DFT results

- tetragonal MnCuZn₂ (P4/mmm, #123): PBE incompressibility 111 GPa
- (1 0 0) tetragonal GeSc₂Te₄ surface (I4̄m2, #119), 11.7 Å film: PBE electron affinity (EA) 4.29 eV
- (0 1 0) orthorhombic YSc₂N₃ surface (Immm, #71), 7.0 Å film: PBE surface energy per unit area 1.06 J/m²
- (0 0 1) fcc Co surface, 3.5 Å film: RPBE (remark: doubtful: it includes the strain energy of another functional's geometry) surface energy per unit area 3.18 J/m² [measured: Co (Fm-3m): mean surface energy 2.282 J/m² (high temperature, near melting point)]
- monoclinic HfZr₂Nb₃N₆ (Pm, #6): PBE DOS within ~0.4 eV of EF 0.323 states/eV per atom
- (1 0 0) orthorhombic PbCaO₂ surface (Pmma, #51), 9.8 Å film: PBE electron affinity (EA) 2.13 eV
- (1 0 0) layered perovskite LiLaTiO₄ surface, 5.6 Å film: PBE calculated bandgap energy 1.88 eV
- (1 1 0) tetragonal SnS₂ surface (I4̄2d, #122), 9.5 Å film: RPBE+D3 electron affinity (EA) 4.67 eV [measured: SnS2 (P-3m1): electron affinity 4.2 eV]